PBEsol gives ZrTi3Mo6Cr2 (space group R3m) a D(E) averaged from about 0.4 eV below to about 0.4 eV above EF of 0.701 states/eV per atom, a Voigt–Reuss–Hill shear modulus of 66.33 GPa, a modulus of elasticity (Hill average) of 179.7 GPa, a second-order elastic constant C11 of 311.2 GPa, a second-order elastic constant C12 of 165.7 GPa and a second-order elastic constant C13 of 154.7 GPa. r2SCAN predicts that HgAl2 (space group Fm-3m) has a D(E) averaged from about 0.4 eV below to about 0.4 eV above EF of 0.232 states/eV per atom. rVV10 gives ordered PtSe1.2Te0.8 (space group P3m1) a D(E) averaged from about 0.4 eV below to about 0.4 eV above EF of 0.369 states/eV per atom. SOGGA11 predicts that BaIrGe3 (space group Fmm2) has a D(E) averaged from about 0.4 eV below to about 0.4 eV above EF of 0.409 states/eV per atom.